We ran PBE0-D3(BJ)//ωB97X-D3(BJ) on the gas-phase dissociative ionization e⁻ + SnEt2Cl2 → SnEt2Cl + Cl⁺ + 2 e⁻ (remark: not checked against measurements) and found that its thermochemical onset at 0 K is 16.99 eV.
When an O atom (of a hydroxyl; neighbours In at 2.26 Å (which has 6 O), In at 2.32 Å (5 O), In at 2.41 Å (6 O); H at 0.990 Å; 0.99 Å from the defect) at interstitial H (charge +1; as a hydroxyl; nearest metals In at 2.6 Å, In at 2.7 Å, In at 2.9 Å, In at 3.0 Å and In at 3.2 Å) in amorphous In-Zn-O with In:Zn = 5:1 is calculated with DFT-r2SCAN (remark: not checked against measurements; a learned potential made the glass; without the cell's charged background, about 0.2 eV higher per unit of positive charge; with the core hole its sign may differ), the initial-state contribution to the O 1s binding energy shift from the average over O atoms in the defect-free film is 0.99 eV and the O 1s binding energy shift without final-state effects, relative to the same atom in the absence of the defect is 1.50 eV.
We ran dielectric-dependent range-separated hybrid r2SCAN on Ti on W's site beside O on Se's site in free-standing monolayer 2H-WSe2 (remark: depends on the cell's size; such values missed their lab check) and found that its (+/0) level relative to the valence band maximum is 0.14 eV, its (+/0) level's depth below the conduction band minimum is 2.44 eV and its absolute (+1/0) transition level (vacuum level = 0) is -5.63 eV.
When CsCl-type RhZn (geometry optimized at the r²SCAN level) is calculated with PBEsol + Boltzmann transport with a constant mean free path (remark: the same calculation in r2SCAN missed its lab check), the initial slope dρ_H/dB of the ordinary Hall resistivity at 295 K (negative if electron-like) is 1.66 ×10⁻¹⁰ m³/C.
When the second intermediate in the aqueous cleavage of the Si-Si bond of SiH3-SiH3 (a cluster model of silicon) by water (helped by NH3) (3 further explicit waters, etchant at 1 mol/L, associative path; at this point: with the bond broken and a new group on the center) is calculated with ωB97M-V/SMD//B3LYP-D4, the IAO partial charge of the central Si is 1.01 e, the partial charge on the leaving silicon from intrinsic atomic orbital analysis is -0.23 e and the Wiberg index of the Si–O bond just formed is 0.74.
We ran r2SCAN+rVV10 with spin–orbit coupling on Ge_ads on free-standing monolayer puckered GeSe (remark: such values missed their lab check) and found that its (2+/+) level relative to the valence band maximum is -0.19 eV, its (2+/+) level's depth below the conduction band minimum is 1.76 eV and its absolute (+2/+1) transition level (vacuum level = 0) is -5.16 eV.
We ran DD-PBE0 on one added water molecule (whole or as two hydroxyls) in amorphous Ga-Zn oxide (Ga:Zn = 5:1) (at a site beside a void where it rests at charge 0 as two hydroxyls, with O bonded to Ga at 1.97 Å, Ga at 2.08 Å, Ga at 2.11 Å, and O bonded to Ga at 1.86 Å, Ga at 2.15 Å, Fermi level at the conduction band minimum, against water vapour) (remark: a learned potential made the glass; not checked against measurements, and a related check on crystals missed; without dispersion; one site in one model) and found that its defect formation energy E^f[X^q] for q = 0 is -0.19 eV.
We ran scalar-relativistic LDA on an isolated pair of neutral Fe and Br atoms (lowest electronic state found, relative to the separate atoms) (remark: not checked against measurements) and found that its energy relative to the separated atoms at R = 0.6 Å is 819.7 eV, its energy relative to the separated atoms at R = 0.7 Å is 480.5 eV, its energy relative to the separated atoms at R = 0.8 Å is 285.9 eV, its energy relative to the separated atoms at R = 0.9 Å is 169.7 eV, its energy relative to the separated atoms at R = 1 Å is 102.2 eV and its energy relative to the separated atoms at R = 1.1 Å is 62.76 eV.
When an isolated slab with 5 metal-atom layers built from bulk P42/nmc HfO2 in the (101) orientation (Miller indices referred to a 3.6 × 3.6 × 5.2 Å cell, 1 NH3 adsorbed per 45 Å² surface cell on each side) is calculated with r2SCAN on r2SCAN+rVV10 geometries (remark: not checked against measurements; it may have no barrier to the lower form; sensitive to the arrangement of H; only metastable), the unsigned vacuum potential jump ΔV_vac between opposite faces is 0.00 eV.
We ran transition-state theory with Eckart tunneling on PW6B95-D3(BJ)//ωB97X-D3(BJ) on the vapor-phase addition reaction between Nb((CH3)3CN)(N(CH3)2)3 and H2O that yields Nb((CH3)3CNH)(N(CH3)2)3(OH) (remark: not checked against measurements; may be far slower at low pressure) and found that its common logarithm of the high-pressure limiting rate coefficient in cm³ molecule⁻¹ s⁻¹ at 100 °C is -18.2, its common logarithm of the high-pressure limiting rate coefficient in cm³ molecule⁻¹ s⁻¹ at 200 °C is -17.3, its common logarithm of the high-pressure limiting rate coefficient in cm³ molecule⁻¹ s⁻¹ at 300 °C is -16.6 and its common logarithm of the high-pressure limiting rate coefficient in cm³ molecule⁻¹ s⁻¹ at 400 °C is -16.1.
We ran rev-vdW-DF2 on the reaction Ti(CH3)F3* → TiF3* + CH3* on Al-terminated γ-TiAl(110) (remark: this method puts whole depositions too far uphill) and found that its reaction energy with each species adsorbed separately is 0.68 eV.
We ran scalar-relativistic r2SCAN on the Cl–Tc pair (neutral atoms, isolated) (different orbitals for different spins, lowest state found) and found that its net number of unpaired electrons at 0.25 Å is 4, its net number of unpaired electrons at 0.3 Å is 4, its net number of unpaired electrons at 0.35 Å is 2, its net number of unpaired electrons at 0.4 Å is 2, its net number of unpaired electrons at 0.45 Å is 2 and its net number of unpaired electrons at 0.5 Å is 2.
When S(O)2(OH)(OOH) + SiH2(SiH3)2 → H2SO4 + SiH(OH)(SiH3)2 (in water) (non-ionized species at 1 mol·L⁻¹ in pure water, solvent not modeled explicitly) is calculated with ωB97M-V/C-PCM//B3LYP-D4 (remark: checked against only a few measurements), the Δ_rG(25 °C) is -417.4 kJ/mol.
When the gas-phase ion-pair formation e⁻ + As(NMe2)2 → As(NMe2)⁺ + NMe2⁻ + e⁻ is calculated with PBE0-D3(BJ)//ωB97X-D3(BJ) (remark: not checked against measurements), the thermochemical onset at 0 K is 8.75 eV.
We ran optB88-vdW on rev-vdW-DF2 geometries on an ordered monolayer of the alcohol C18H38O (R-OH → RO* + H*, R = octadecyl, H* on a surface anion) on bare (0001) surface of α-Al2O3 (remark: this kind of calculation missed its lab check) and found that its grafting density σ with minimum energy per molecule (σ = 2.56, 3.41 or 5.11) is 3.41 molecules/nm².
We ran DFT-PBEsol on Y,Ce-codoped polar orthorhombic (Pca2_1) Hf0.5Zr0.5O2 with Y on 12.5% and Ce on 6.25% of the cation sites and compensating vacancies on 3.12% of the O sites (relaxed lattice parameters and positions (zero stress), one Hf13Zr13Y4Ce2O62 SQS, no configurational averaging) (remark: the polar phase is strongly distorted; a more distorted form of the stress-free polar phase is lower) and found that its tr(ε^S)/3 (static, relative) is 30.7, its clamped static relative permittivity along a (long axis) is 24.7, its static dielectric tensor component ε_22 at constant strain is 29.6 and its ε_cc(0) at fixed strain, c being the polar axis is 37.9.